formula & case & functional & r(H–Si) for the bond formed, product structure [Å] \\
\hline
2×1-reconstructed Si(100) with both atoms of each dimer terminated by one Cl apiece & reaction Cl* + SiH3Me → H* + SiH2MeCl (SiH3Me = methylsilane), cell footprint 1.18 nm² & r2SCAN+rVV10 & 1.49 \\